| crystal | theory | remark | energy of reaction with all species adsorbed separately [eV] |
|---|---|---|---|
| the reaction CH3CH* + O* → CH3C* + OH* on Pt(111) | rev-vdW-DF2 | not checked against measurements | -0.79 |
| CH2CNH* → CH2CN* + H* on Co/Si-terminated CoSi2(110) | optB88-vdW//rev-vdW-DF2 | not checked against measurements | 0.48 |